- Cs2HgF (C2/m): r2SCAN+rVV10 states at the Fermi level 0.54 per eV per atom
- La$_{4}$AgAu$_{3}$ (Pm): r²SCAN interband ε2 (3 eV) 6.2, interband ε2 (5 eV) 6.1
- CaLa4N4 (I4/m): r²SCAN elastic constant (C11) 135 GPa, elastic constant (C12) 41.4 GPa, elastic constant (C13) 57.4 GPa, elastic constant (C33) 158 GPa, elastic constant (C44) 51.5 GPa, elastic constant (C66) 54.3 GPa
- Mg$_{2}$InVO$_{6}$ (R3): r²SCAN hole mass (in the ab plane) 1.6 m_e, hole mass (along c) 6.1 m_e
- Li2PmSmSe4 (P2/m): r²SCAN mean electron mass 0.45 electron masses
- VSeS (R-3m): r2SCAN+rVV10 absorption of a small sphere in water (400 to 700 nm) 16 μm²/μm³, absorption of a small sphere in water (700 to 1350 nm) 4.2 μm²/μm³
- Hf3MnPt12 (P4/mmm): r²SCAN site moments (Mn) 4.23 μB
- NH$_{4}$V(NH$_{3}$)O(PO$_{4}$) (P2$_{1}$): r2SCAN+U+rVV10 effective density of valence states at 300 K 1.3e+21 per cm³, distance to the next valence band of its spin 0.00 eV, distance to the valence top of the other spin 1.69 eV